Calculated properties

NaOCN (space group R3m) by DD-r2SCANH -> theoretical band gap 8.65 eV
CsScSe2 (space group P63/mmc) by r2SCANh -> theoretical band gap 2.31 eV
Be8SiAs4 (space group I-4m2) by r2SCAN meta-GGA -> theoretical band gap 0.22 eV
AcOF (space group R-3m) by HSE06 hybrid DFT -> theoretical band gap 5.38 eV
LiNi2H3 (space group P-3m1) by r2SCAN meta-GGA -> theoretical band gap 0.00 eV
CsBaTa2S6 (space group P21/m) by r2SCAN meta-GGA -> theoretical band gap 0.00 eV
monoclinic CuF2 (space group P21/c) by HSE06 hybrid DFT -> theoretical band gap 4.75 eV
Sn2P2S6 (space group Cmc21) by r2SCAN+rVV10 -> theoretical band gap 2.52 eV